DFT results

## gaseous InH3(C2H4)
PBE0-D3(BJ) results
r(In-H) between the central atom and the ligand: 1.729 Å
r(In-C) between the central atom and the ligand: 2.816 Å
partial charge on the central In from IAO population analysis: 0.44 e
atoms-in-molecules (AIM) charge of the central In atom: 1.08 e

## gaseous InH2(nPr)
PBE0-D3(BJ) results
r(In-H) between the central atom and the ligand: 1.733 Å
r(In-C) between the central atom and the ligand: 2.168 Å
partial charge on the central In from IAO population analysis: 0.66 e
atoms-in-molecules (AIM) charge of the central In atom: 1.13 e

## gaseous InH2(NEt2)⁻, doublet, anion of: (diethylamido)dihydridoindium
ωB97X-D3(BJ) results
In(center)–H(ligand) distance: 1.786 Å
In–N distance: 2.148 Å
θ(H–In–H): 113 deg
minimum H-In-N angle: 102 deg
largest hydrogen–indium–nitrogen bond angle: 109 deg

## gaseous InHF⁺, singlet, cation of: fluorohydridoindium
ωB97X-D3(BJ) results
In–H distance: 1.636 Å
In–F distance: 1.854 Å
F-In-H bond angle: 180 deg

## gaseous InHCl2⁺, doublet, cation of: dichlorohydridoindium
ωB97X-D3(BJ) results
In–H distance: 1.655 Å
In(center)–Cl(ligand) distance: 2.364 Å
θ(Cl–In–Cl): 69 deg
Cl-In-H bond angle: 146 deg

## gaseous InH2Br, name: bromodihydridoindium
ωB97X-D3(BJ) results
In(center)–H(ligand) distance: 1.701 Å
In–Br distance: 2.463 Å
Br-In-H bond angle: 114 deg
θ(H–In–H): 133 deg

## gaseous InH(OMe)2, name: hydridodimethoxoindium
ωB97X-D3(BJ) results
In(center)–H(ligand) distance: 1.688 Å
shortest In–O bond length (central atom to ligand): 1.964 Å
longest In–O distance from the central atom to a ligand: 1.978 Å
minimum H-In-O angle: 126 deg
largest hydrogen–indium–oxygen bond angle: 127 deg
θ(O–In–O): 108 deg

## gaseous InH(OH)⁺, singlet, cation of: hydrido(hydroxo)indium
ωB97X-D3(BJ) results
In(center)–H(ligand) distance: 1.638 Å
In–O distance: 1.881 Å
H-In-O bond angle: 174 deg

## gaseous InH(OEt), name: ethoxohydridoindium
ωB97X-D3(BJ) results
In(center)–H(ligand) distance: 1.757 Å
In–O distance: 1.998 Å
H-In-O bond angle: 112 deg

## gaseous InH3(NH3), name: amminetrihydridoindium
ωB97X-D3(BJ) results
In(center)–H(ligand) distance: 1.733 Å
In–N distance: 2.385 Å
θ(H–In–H): 119 deg
H-In-N bond angle: 96 deg